First-principles data

We ran CCSD(T) with measured sublimation enthalpies on the reaction Ru(CH2CHCH2)2(cod)(g) + 7 N2H4(g) → Ru(s) + 14 HCN(g) + 18 H2(g) (cod: 1,5-cyclooctadiene) and found that its reaction enthalpy at 298 K is 9.86 eV.

We ran ωB97M(2) with measured sublimation enthalpies on the reaction MoO2Br2(g) + 3 CH3CH(CH3)OH(g) → Mo(s) + 3 CH3C(CH3)O(g) + 2 HBr(g) + 2 H2O(g) (remark: the same calculation in ωB97M-V missed its lab check) and found that its reaction enthalpy at 298 K is 1.83 eV.

When the reaction IrCp(CO)2(g) + 15/2 H2(g) → Ir(s) + 2 CO(g) + 5 CH4(g) is calculated with ωB97M(2) with measured sublimation enthalpies (remark: the same calculation in ωB97M-V missed its lab check), the reaction enthalpy at 298 K is -3.95 eV.